Task: estimate the HISS result for K substituting for Ga in wurtzite gallium nitride (P63mc, no. 186) (μ_tot(q = -1) = 1 μB, μ_tot(q = -2) = 0 μB) (remark: such barriers missed their lab check, and real ones can be far lower).
Answer: classical barrier to electron trapping by the defect in charge state -1, from configuration-coordinate curves 0.48 eV, Marcus barrier for conduction-band electron capture by the -1 charge state 0.53 eV and ΔEb for h⁺ capture (Marcus), initial charge state -2 0.50 eV